Calculated properties

* C4H8N10O8 (space group P-1, No. 2), +3% biaxial strain in the (001) plane, other dimensions held: r2SCAN (remark: doubtful) hole mass (harmonic mean over directions) 8.036 m_e
* PdNb2Te6 (space group C2/m, No. 12), -3% uniaxial strain along [010]: rVV10 volume 27.8 Å³ per atom
* Ga5N2P2As (space group C2), Imm2 order: r2SCAN lattice constant a 5.164 Å, lattice constant b 24.96 Å, lattice constant c 3.653 Å, density 5.120 g/cm³, mean distance to the nearest neighbour 2.188 Å
* ReMo2Te6 (space group C2/m, No. 12): MS-PBEl density of states within about 0.2 eV of the Fermi level 0.554 states/eV per atom
* ZrTi3O8 (space group Pm, No. 6), +1.2% uniaxial strain along [010]: SG4 volume 12.2 Å³ per atom
* Sr2TeI2 (space group R-3m): PBEsol+D3(BJ) hole mass (harmonic mean over directions) 0.520 m_e, shear modulus (Hill average) 11.17 GPa, Young's modulus (Hill average) 28.60 GPa, elastic constant C11 40.34 GPa, elastic constant C12 11.96 GPa
* La2AgAuIn4 (space group Amm2, No. 38): SG4 formation energy -0.54 eV per atom
* ScNi2B2C (space group I4/mmm): r2SCAN density of states within about 0.4 eV of the Fermi level 0.434 states/eV per atom